DFT results

| compound | space group | system | method | remark | interatomic distance of the most elongated Ni-Al neighbor pair at 30% strain in tension [angstrom] | interatomic distance of the most elongated Ni-Al neighbor pair at 32.5% strain in tension [angstrom] |
|---|---|---|---|---|---|---|
| NiAl intermetallic | Pm-3m | [111] tensile test at a constant confining pressure of 4 GPa, other stresses relaxed, stress and strain measured from the hydrostatically compressed state | r²SCAN | past the first instability in r2SCAN | 3.198 | 3.259 |